Simulation summary

When Zn substituting for Ge (next to 2 Ge and 8 Hf) in Hf4MoGe3 [C2/c] (1 in 12) is calculated with optB88-vdW, the mean density of states in a window of roughly ±0.4 eV centred on EF is 0.595 states/eV per atom.